an O vacancy with 2 N in place of 2 O beside it near the interface of amorphous HfO2 on amorphous In2O3, 0.6 Å into the amorphous In2O3 from interface 1 by HISS (remark: one site in one model; one charge is only metastable; includes a wider rearrangement of the stack; the same calculation in HSE06 missed its lab check) -> thermodynamic transition level ε(0/-1) relative to the valence band maximum of amorphous In$_{2}$O$_{3}$ 4.83 eV, thermodynamic transition level ε(0/-2) relative to the valence band maximum of amorphous In$_{2}$O$_{3}$ 4.18 eV